DFT results

At the MS0 level, the (010) surface of Cu2HgSiS3Se (space group Cm) (11.6 Å film) shows an EA of 4.7 eV.
At the r2SCAN meta-GGA level, the (10-11) surface of Ag7Cu2 (space group P-3m1) (9.7 Å film) shows a mean NN distance of 2.693 Å, an extent of the slab's atomic coordinates along the surface normal of 9.654 Å and a minimum atomic pair distance r_min of 2.398 Å.
According to DFT (PBEsol), the Mo2CSi (11-20) surface (space group P-6m2, #187) (thickness t = 7.4 Å) has a vacuum work function of 4.3 eV.
At the MS0 level, the (100) surface of In5PAs4 (space group I4/mmm) (7.9 Å film) (remark: doubtful: it includes the strain energy of another functional's geometry) shows a surface energy σ of 0.5 J m⁻².